Simulation summary

Compound; Theory; Remark; Rate per path of hopping on the terrace (25 °C) [s⁻¹]; Rate per path of hopping on the terrace (100 °C) [s⁻¹]; Rate per path of hopping on the terrace (250 °C) [s⁻¹]; Rate per path of hopping on the terrace (400 °C) [s⁻¹]
lone copper adatom at a B step on Cu(111) whose edge has tungsten in every second site; transition-state theory on r2SCAN+rVV10 with PBEsol's prefactor; "this method missed its lab check on barriers; the added element's arrangement is assumed; only a scale, as the barrier is under 3 kT"; 2.9e+11; 4.3e+11; 6.7e+11; 8.5e+11